DFT results

K2Co(CO3)2·4H2O (P21/c) was studied in r2SCAN+U+rVV10, where its Nv at 300 K equals 1.1e+21 cm^-3, its separation of the two highest valence bands in the VBM spin channel equals 0.00 eV and its energy offset to the valence-band maximum of the other spin channel equals 0.11 eV.
PuCuCs2Br6 (C2/m, #12) was studied in r2SCAN+rVV10, where its Nv at 300 K equals 8.4e+20 cm^-3, its separation of the two highest valence bands in the VBM spin channel equals 0.21 eV and its energy offset to the valence-band maximum of the other spin channel equals 0.33 eV.
Within r2SCAN+U, V2CrCsO7 (P2/c, #13) is found to have a Nv at 300 K of 1.4e+21 cm^-3, a separation of the two highest valence bands in the VBM spin channel of 0.00 eV and an energy offset to the valence-band maximum of the other spin channel of 1.08 eV.
Cu5Sc5O13 (P1) was studied in DFT-r2SCAN, where its Nv at 300 K equals 6e+19 cm^-3, its separation of the two highest valence bands in the VBM spin channel equals 0.29 eV and its energy offset to the valence-band maximum of the other spin channel equals 0.53 eV.
NpNa2Cs3Cl9 (P-3m1, #164) was studied in r2SCAN+rVV10, where its Nv at 300 K equals 6.6e+20 cm^-3, its separation of the two highest valence bands in the VBM spin channel equals 0.00 eV and its energy offset to the valence-band maximum of the other spin channel equals 0.00 eV.
RbIn2CrF6 (Pnnm) was studied in r2SCAN+U, where its Nv at 300 K equals 1.9e+20 cm^-3, its separation of the two highest valence bands in the VBM spin channel equals 0.00 eV and its energy offset to the valence-band maximum of the other spin channel equals 0.15 eV.
Within r2SCAN+U+rVV10, MnBa2RbCl8 (P-1, #2) is found to have a Nv at 300 K of 2.5e+20 cm^-3, a separation of the two highest valence bands in the VBM spin channel of 0.18 eV and an energy offset to the valence-band maximum of the other spin channel of 0.03 eV.
Within r2SCAN+U+rVV10, VK3Cl7 (Cm, #8) is found to have a Nv at 300 K of 4.6e+20 cm^-3, a separation of the two highest valence bands in the VBM spin channel of 0.09 eV and an energy offset to the valence-band maximum of the other spin channel of 0.17 eV.
V3ZnO7 (Pnma, #62) was studied in r2SCAN+U, where its Nv at 300 K equals 1.4e+21 cm^-3, its separation of the two highest valence bands in the VBM spin channel equals 0.00 eV and its energy offset to the valence-band maximum of the other spin channel equals 1.88 eV.
Within DFT-r2SCAN, KGeVS3 (P21/m, #11) is found to have a Nv at 300 K of 3.2e+19 cm^-3, a separation of the two highest valence bands in the VBM spin channel of 0.44 eV and an energy offset to the valence-band maximum of the other spin channel of 0.14 eV.
C2H12Fe2N2O10P2 (P21/c, #14) was studied in r2SCAN+U+rVV10, where its Nv at 300 K equals 5.2e+20 cm^-3 and its separation of the two highest valence bands in the VBM spin channel equals 0.00 eV.
Within r2SCAN+rVV10, PuNaKBr6 (P-31c, #163) is found to have a Nv at 300 K of 1.2e+20 cm^-3, a separation of the two highest valence bands in the VBM spin channel of 0.00 eV and an energy offset to the valence-band maximum of the other spin channel of 0.39 eV.